Task: estimate the r2SCAN+rVV10 result for NiMnS2 (P-1).
Answer: maximum atomic magnetic moment μ_max 3.78 μB, saturation magnetisation μ_0M_s 0.00 T and energy advantage of parallel spin alignment over the best alternative arrangement -17 meV per magnetic atom

Task: estimate the DFT-r2SCAN result for Sr3RuO5 (Pnnm) (remark: the magnetic order is undecided).
Answer: maximum atomic magnetic moment μ_max 1.08 μB, saturation magnetisation μ_0M_s 0.18 T, absolute value of the spin polarization at EF 100 % and energy advantage of parallel spin alignment over the best alternative arrangement 2 meV per magnetic atom

Task: estimate the r2SCAN+U result for FeZrO2(O2) (Pc).
Answer: maximum atomic magnetic moment μ_max 3.42 μB, saturation magnetisation μ_0M_s 0.00 T and energy advantage of parallel spin alignment over the best alternative arrangement -10 meV per magnetic atom

Q: What does DFT-r2SCAN give for Ti3Nb2Mn5 (I4/m)?
A: The maximum atomic magnetic moment μ_max is 1.08 μB, the saturation magnetisation μ_0M_s is 0.17 T and the absolute value of the spin polarization at EF is 65 %.

Q: What does DFT-r2SCAN give for Mn2GeAs (P-6m2)?
A: The maximum atomic magnetic moment μ_max is 3.49 μB, the saturation magnetisation μ_0M_s is 1.16 T, the absolute value of the spin polarization at EF is 3 % and the energy advantage of parallel spin alignment over the best alternative arrangement is 6 meV per magnetic atom.

Q: What does DFT-r2SCAN give for DyMn3Co2 (Cmmm) (remark: 4f moments left out)?
A: The maximum atomic magnetic moment μ_max is 3.70 μB, the saturation magnetisation μ_0M_s is 0.58 T, the absolute value of the spin polarization at EF is 36 % and the energy advantage of parallel spin alignment over the best alternative arrangement is -34 meV per magnetic atom.

Task: estimate the r2SCAN+rVV10 result for ScVAsSe2 (P2/c).
Answer: maximum atomic magnetic moment μ_max 2.10 μB, saturation magnetisation μ_0M_s 0.00 T and energy advantage of parallel spin alignment over the best alternative arrangement -72 meV per magnetic atom

Q: What does DFT-r2SCAN give for K2ReCl2F4 (P42/mnm) (remark: the magnetic order is undecided)?
A: The maximum atomic magnetic moment μ_max is 1.44 μB, the saturation magnetisation μ_0M_s is 0.00 T and the energy advantage of parallel spin alignment over the best alternative arrangement is 0.0 meV per magnetic atom.

Task: estimate the r2SCAN+U+rVV10 result for V2WO7 (P21/c) (remark: the magnetic order is undecided).
Answer: maximum atomic magnetic moment μ_max 0.88 μB and energy advantage of parallel spin alignment over the best alternative arrangement 0.0 meV per magnetic atom

Task: estimate the r2SCAN+U+rVV10 result for Ni2SnRuO6 (R3).
Answer: maximum atomic magnetic moment μ_max 1.66 μB and energy advantage of parallel spin alignment over the best alternative arrangement -81 meV per magnetic atom

Q: What does DFT-r2SCAN give for MgTiNb2 (Pm) (remark: the magnetic order is undecided)?
A: The maximum atomic magnetic moment μ_max is 0.92 μB, the saturation magnetisation μ_0M_s is 0.02 T, the absolute value of the spin polarization at EF is 1 % and the energy advantage of parallel spin alignment over the best alternative arrangement is 0.0 meV per magnetic atom.

Q: What does DFT-r2SCAN give for CaPd5C3 (P1) (remark: the magnetic order is undecided)?
A: The maximum atomic magnetic moment μ_max is 0.18 μB, the saturation magnetisation μ_0M_s is 0.02 T, the absolute value of the spin polarization at EF is 9 % and the energy advantage of parallel spin alignment over the best alternative arrangement is 0.0 meV per magnetic atom.

Task: estimate the DFT-r2SCAN result for Co2IrB (Cmcm).
Answer: maximum atomic magnetic moment μ_max 1.57 μB, saturation magnetisation μ_0M_s 0.97 T, absolute value of the spin polarization at EF 48 % and energy advantage of parallel spin alignment over the best alternative arrangement 86 meV per magnetic atom

Q: What does DFT-PBEsol give for Co4GeSi (Pna21)?
A: The maximum atomic magnetic moment μ_max is 0.67 μB, the saturation magnetisation μ_0M_s is 0.36 T, the absolute value of the spin polarization at EF is 20 % and the energy advantage of parallel spin alignment over the best alternative arrangement is 7 meV per magnetic atom.

Q: What does r2SCAN+U+rVV10 give for GeW2O7 (P21)?
A: The maximum atomic magnetic moment μ_max is 0.89 μB and the saturation magnetisation μ_0M_s is 0.00 T.

Q: What does r2SCAN+rVV10 give for Ga3CrTe6 (P21/m) (remark: the magnetic order is undecided)?
A: The maximum atomic magnetic moment μ_max is 3.21 μB, the saturation magnetisation μ_0M_s is 0.12 T, the absolute value of the spin polarization at EF is 66 % and the energy advantage of parallel spin alignment over the best alternative arrangement is 1 meV per magnetic atom.